[DFT-PBEsol] Ag₃LaGa₂O₆ (space group C2/m), +2% axial strain in the [100] direction: conduction-band effective mass = 0.40 m_e
[DFT-PBEsol] ZrMoN2 (space group P-6): average volume per atom = 12 Å^3/atom
[DFT (LDA)] ordered InP₀.₂₅As₀.₅Sb₀.₂₅ (space group P4̄m2) (remark: doubtful: it includes the strain energy of another functional's geometry): formation energy from the elements = -0.2 eV per atom
[r²SCAN-L] NbAu (space group P4/mmm): average volume per atom = 18 Å^3/atom
[vdW-DF-C09] LaPdAuSn2 (space group P4/nmm), +0.75% uniaxial strain along [110]: computed E_gap = 0.0 eV
[DFT (LDA)] ordered Sn₀.₄Ge₀.₆S₀.₂Se₀.₈ (space group R3m), +1.2% equibiaxial strain in (101̄0): computed E_gap = 0.3 eV
[DFT (r2SCAN)] LiF₂H (space group R3̄m): average volume per atom = 8 Å^3/atom
[TM] PtZrSnSe₆ (space group P312): conduction-band effective mass = 0.72 m_e